{"formula": "MoCrB4", "sg": "P6_3mc, No. 186", "xc": "r2SCAN", "formation energy per atom [eV atom⁻¹]": -0.4}
{"formula": "Ga2TeS2", "sg": "I4_1md, No. 109", "xc": "HSEsol", "formation energy per atom [eV atom⁻¹]": -0.7}
{"formula": "CrWF6", "sg": "C2/m, No. 12", "xc": "r2SCAN+U", "formation energy per atom [eV atom⁻¹]": -2.8}
{"formula": "La2VTcO6", "sg": "P21/c", "xc": "r2SCAN", "formation energy per atom [eV atom⁻¹]": -3.0}
{"formula": "Cs2LiAlF6", "sg": "Fm-3m, No. 225", "xc": "r2SCAN0", "formation energy per atom [eV atom⁻¹]": -3.5}
{"formula": "LuScPt2", "sg": "Fm-3m", "xc": "r2SCAN", "formation energy per atom [eV atom⁻¹]": -1.3}
{"formula": "Yb2ScTaO6", "sg": "P2_1/c, No. 14", "xc": "PBE", "formation energy per atom [eV atom⁻¹]": -3.2}
{"formula": "PbCd4HfO8", "sg": "P2/m, No. 10", "xc": "r2SCAN", "formation energy per atom [eV atom⁻¹]": -1.7}
{"formula": "CuZnTi2O6", "sg": "Pc, No. 7", "xc": "r2SCAN+U", "formation energy per atom [eV atom⁻¹]": -2.4}
{"formula": "Ce2N", "sg": "R-3m, No. 166", "xc": "r2SCAN", "formation energy per atom [eV atom⁻¹]": -1.0}
{"formula": "GdGaWO6", "sg": "P-1, No. 2", "xc": "r2SCAN", "formation energy per atom [eV atom⁻¹]": -2.7}
{"formula": "TlCdF3", "sg": "Pm-3m", "xc": "r2SCAN+rVV10", "formation energy per atom [eV atom⁻¹]": -2.3}
{"formula": "RbVCl3", "sg": "P6_3/mmc, No. 194", "xc": "PBE+U", "formation energy per atom [eV atom⁻¹]": -1.9}
{"formula": "ordered CoGa0.5Al0.5", "sg": "Fm-3m, No. 225", "xc": "r2SCAN", "formation energy per atom [eV atom⁻¹]": -0.4}
{"formula": "MoRuB", "sg": "P-62m", "xc": "r2SCAN", "formation energy per atom [eV atom⁻¹]": -0.2}
{"formula": "CsNiO2", "sg": "I-42d, No. 122", "xc": "PBE+U", "formation energy per atom [eV atom⁻¹]": -1.0}
{"formula": "LiBa2InS4", "sg": "I-4", "xc": "r2SCAN+rVV10", "formation energy per atom [eV atom⁻¹]": -1.7}
{"formula": "FeZrO3", "sg": "R-3, No. 148", "xc": "r2SCAN+rVV10", "formation energy per atom [eV atom⁻¹]": -2.7}
{"formula": "RbSbF6", "sg": "R-3, No. 148", "xc": "r2SCAN+rVV10", "formation energy per atom [eV atom⁻¹]": -2.8}
{"formula": "hollandite-type KCr4O8", "xc": "r2SCAN", "formation energy per atom [eV atom⁻¹]": -2.3}
{"formula": "LiPt3B", "sg": "P-62m", "xc": "r2SCAN", "formation energy per atom [eV atom⁻¹]": -0.6}
{"formula": "YRh3", "sg": "P6_3/mmc, No. 194", "xc": "r2SCAN", "formation energy per atom [eV atom⁻¹]": -0.6}
{"formula": "TiTaGaC", "sg": "P6_3mc, No. 186", "xc": "r2SCAN", "formation energy per atom [eV atom⁻¹]": -0.7}
{"formula": "Li2CrHO2", "sg": "P-3m1, No. 164", "xc": "r2SCAN", "formation energy per atom [eV atom⁻¹]": -1.8}